[r²SCAN] hexagonal strontium aluminum oxide (SrAl2O4) [P6_3], temperature: 600 K: frequency at 50% cumulative lattice thermal conductivity for 100 nm grains = 122 cm^-1, frequency at 90% cumulative lattice thermal conductivity for 100 nm grains = 604 cm^-1
[HSE06 with spin–orbit coupling] anti-Ruddlesden-Popper Sr4Sb2O, conduction electrons: Seebeck coefficient at 600 K and a carrier concentration of 1e+18 cm⁻³ = -429 uV/K, Seebeck coefficient at 600 K and a carrier concentration of 1e+19 cm⁻³ = -237 uV/K, Seebeck coefficient at 600 K and a carrier concentration of 1e+20 cm⁻³ = -89 uV/K
[r²SCAN with spin–orbit coupling] orthorhombic SrCaMgSbP [Cmc2_1] (remark: The undoped crystal's own electrons and holes change the coefficient by 10 μV/K or more up to 10¹⁸ per cm³ at 900 K, and the second set's often at heavier doping and lower temperature too. Those values hang on the gap, and on giving electrons and holes the same relaxation time. r2SCAN usually makes a gap too narrow. HSE06 gives these bands a gap of 1.39 eV): thermopower of the undoped material at 600 K assuming DOS-proportional scattering = -718 uV/K, thermopower of the undoped material at 900 K assuming DOS-proportional scattering = -498 uV/K
[r²SCAN with spin–orbit coupling] BaIn2F8 [C2/m], electrons: Seebeck coefficient at 600 K and a carrier concentration of 1e+18 cm⁻³ = -491 uV/K, Seebeck coefficient at 600 K and a carrier concentration of 1e+19 cm⁻³ = -296 uV/K, Seebeck coefficient at 600 K and a carrier concentration of 1e+20 cm⁻³ = -122 uV/K
[r²SCAN] cubic titanium tantalum nitride (Ti3TaN4) [Pm-3m]: ΔSC = 3.7 meV, relative spread of the superconducting gap = 39 %, London penetration depth λL = 34 nm, coherence length ξ = 21 nm, γ (with electron-phonon mass enhancement) = 17 mJ/(K² mol of formula units), density of states at the Fermi level for both spins = 0.42 per eV per atom
[r²SCAN] Zn2SnSiP4 [I-4]: static dielectric constant κ = 12
[PBEsol with spin–orbit coupling] tetragonal tantalum antimonide (Ta5Sb4) [I4/m]: ρa(300 K) = 62 uOhm cm, ρ (I ∥ c) at 300 K = 40 uOhm cm
[r²SCAN] orthorhombic RbY(SeO3)2 [Pnma], temperature: 300 K: phonon frequency at which cumulative κ_lat reaches 50% of the total = 39 cm^-1, phonon frequency at which cumulative κ_lat reaches 90% of the total = 166 cm^-1
[r²SCAN+U and HSE06] trigonal sodium manganese oxide (Na14Mn2O9) [P-3]: high-frequency dielectric constant = 2.82, phonon contribution to the static permittivity = 3.70, refractive index (RI) = 1.68, birefringence Δn = 0.000, normal-incidence reflectance below the band gap = 0.064, electronic part of the polarisability (αel) = 31.8 Å³ per formula unit
[r²SCAN+rVV10] tetragonal aluminum bismuth arsenide (Al2BiAs) [I-42d], temperature: 300 K: lattice thermal conductivity κL of an individual 100 nm crystallite along the a axis = 6.4 W/m-K, lattice thermal conductivity along the b axis within a single 100 nm grain = 6.4 W/m-K, c-axis lattice thermal conductivity of a single 100 nm grain = 5.3 W/m-K
[r²SCAN+U] tetragonal barium vanadium oxide (Ba2VO4) [I4/mmm]: total magnetic moment per atom = 0.0 μB per atom
[HSE06 with spin–orbit coupling] monoclinic bismuth niobium oxide (BiNbO4) [C2/c], p-type conduction: Seebeck coefficient at 900 K and a carrier concentration of 1e+18 cm⁻³ = 730 uV/K, Seebeck coefficient at 900 K and a carrier concentration of 1e+19 cm⁻³ = 532 uV/K, Seebeck coefficient at 900 K and a carrier concentration of 1e+20 cm⁻³ = 335 uV/K, Seebeck coefficient at 900 K and a carrier concentration of 1e+21 cm⁻³ = 147 uV/K
[r²SCAN and r²SCAN+rVV10] ScSiSe3 [R-3]: high-frequency dielectric constant = 7.21, phonon contribution to the static permittivity = 4.44, refractive index (RI) = 2.69, birefringence Δn = 0.574, normal-incidence reflectance below the band gap = 0.209, electronic part of the polarisability (αel) = 19.6 Å³ per formula unit
[r²SCAN] cubic scandium gold germanide (ScAuGe) [F-43m]: frequency ω of the strongest infrared-active mode = 228 cm^-1, IR intensity of the most intense mode = 180 km/mol, total integrated IR intensity = 204 km/mol, highest LO frequency of the IR-active modes = 234 cm^-1
[r²SCAN and r²SCAN+rVV10] monoclinic zinc beryllium telluride (ZnBeTe2) [Cm]: highest LO frequency of the IR-active modes = 476 cm^-1
[r²SCAN+rVV10 and r²SCAN] monoclinic SnSeS [C2/m]: Fröhlich electron-phonon coupling parameter for holes = 1.27, E_bind of the hole polaron = 39 meV, effective mass of the hole polaron = 0.94 m₀, mean LO phonon frequency ωLO = 31 meV